First-principles data

Q: What does scalar-relativistic CCSD(T) give for an isolated pair of neutral Re and Pt atoms (lowest electronic state found, relative to the separate atoms) (remark: not checked against measurements; lacks spin-orbit coupling, which matters here; less sure, as one determinant describes the pair poorly)?
A: The interaction energy at a separation of 2.2 Å is -2.855 eV.

Q: What does rev-vdW-DF2 give for CH3 adlayer on Al-terminated Al3Ta(110) (surface cell area 1.4 nm²)?
A: The WF at 0.7 per nm² is 4.21 eV, the mean net charge per adsorbate from Bader analysis, coverage 0.7 per nm² is -0.73 e, the WF at 2.9 per nm² is 4.68 eV, the mean net charge per adsorbate from Bader analysis, coverage 2.9 per nm² is -0.71 e, the WF at 4.3 per nm² is 4.85 eV and the mean net charge per adsorbate from Bader analysis, coverage 4.3 per nm² is -0.70 e.

Q: What does RPBE//r²SCAN+rVV10 give for the reaction O(surface) + 2 HCl(g) → 2 Cl(surface) + H2O(g) on bare m-HfO2(001) in a rearranged geometry after 1:2 exchange of oxygen for chlorine at 2.8 O sites/nm² (1.05 nm² surface cell) (remark: not checked against measurements; a rebuilt layer, which a real surface needn't reach)?
A: The integral reaction energy at this coverage, averaged from zero coverage is -1.08 eV and the average reaction energy from 0.9 per nm² to this coverage is -0.58 eV.

Q: What does DD-PBE0 on HSE06 geometries give for a vacancy of Ge next to a vacancy of Ge in diamond-cubic Ge (Fd-3m) (at the measured lattice, charge -2, spin 1, about C2h symmetry, nucleus: Ge with 4 Ge at 2.45 to 2.52 Å, 2.52 Å from the atom with the most spin, mean of 4 alike) (remark: the ground state is unsure; probably depends on the cell's size; the isotropic part lacks core polarization)?
A: The isotropic ⁷³Ge hyperfine constant is -5.09 MHz and the anisotropic ⁷³Ge hyperfine coupling constant b (A∥ = a + 2b) is -0.91 MHz.

Q: What does r²SCAN-D4//ωB97X-D3(BJ) give for the gas-phase dissociative electron attachment e⁻ + SiH3(CH2tBu) → SiH2(CH2tBu)⁻ + H (remark: not checked against measurements)?
A: The 0 K thermochemical threshold energy is 2.59 eV.

Task: estimate the harmonic transition-state theory on rev-vdW-DF2 result for H2(a) → 2 H(a) over Mo(110) predosed with Br to 3.6 atoms/nm² (surface cell area 1.12 nm²) (remark: this method missed its lab check on clean surfaces' barriers).
Answer: 200 °C forward rate constant, log10(k/s⁻¹) 13.0, 300 °C forward rate constant, log10(k/s⁻¹) 13.0, 400 °C forward rate constant, log10(k/s⁻¹) 13.0, base-10 logarithm of the per-site reverse rate constant in s⁻¹ at 300 °C and unit coverages 4.9 and log10 of the reactive sticking coefficient at 300 °C, neglecting site blocking by the layer 0.0

Task: estimate the ωB97X-D3(BJ) result for the gas-phase silylation Pt(CH2CHCH2)2 + Si2H6 → Pt(CH2CHCH2)(SiH3) + SiH3CH2CHCH2.
Answer: entropy of the singlet transition state for step 2 of 2 relative to the separated reactants at 298 K and 1 bar -162.7 J/(mol K) and zero-point vibrational energy (ZPVE) of the transition state relative to the separated reactants for singlet step 2 of 2 7.4 kJ mol⁻¹

Q: What does rev-vdW-DF2 give for loss of one H atom from adsorbed SiH3 to the surface, forming SiH2* and H*, on Si-terminated NiSi2(111) (remark: this method missed its lab check)?
A: The activation barrier relative to the adsorbed reactant is 0.74 eV.

Task: estimate the PBE0-D3(BJ) result for gaseous TiMe2.
Answer: electric dipole moment 1.81 D, highest occupied molecular orbital eigenvalue, ε_HOMO -5.02 eV, calculated ΔE_HOMO-LUMO 3.59 eV, E_ZPE 174.7 kJ mol⁻¹, standard molar entropy at 298 K 329 J/(mol K) and ω of the strongest IR band (harmonic) 529 1/cm

Task: estimate the scalar-relativistic r²SCAN result for a two-atom system of uncharged Ne and Sc in free space (lowest electronic state found, unrestricted calculation).
Answer: N↑ − N↓ at 1.6 Å separation 1 and N↑ − N↓ at 1.8 Å separation 1

Task: estimate the HSE06 on r²SCAN geometries result for an O atom (bonded to 1 In, 1 Ga and 2 Zn; 2.98 Å from the defect) at an O vacancy (charge 0; the missing O was bonded to 1 In and 2 Ga; nearest metals Ga at 1.5 Å, Ga at 1.7 Å, In at 2.4 Å, In at 3.2 Å and Ga at 3.6 Å) in InGaZnO4 (amorphous, quench rate = 3 K/ps) (remark: such values missed their lab check; a learned potential made the glass).
Answer: ¹⁷O quadrupolar coupling constant C_Q 3.28 MHz

Q: What does PBE0-D3(BJ) on r²SCAN+rVV10 geometries give for one triplet O2 molecule in Si4O5N2 in the amorphous state (one simulation cell's bottleneck, Si6N3O3 ring, centered 1.85 Å from the closest atom of the pristine glass, closest contact O···O = 2.47 Å) (remark: not checked against measurements; a learned potential made the glass; the search can miss sites where the gas takes an electron or reacts)?
A: The permeation energy barrier ΔE_perm (top of the easiest pathway through the glass, with the free gas as zero) is 1.14 eV and the activation energy for diffusion, from the most stable site to the top of the easiest path through the glass is 1.37 eV.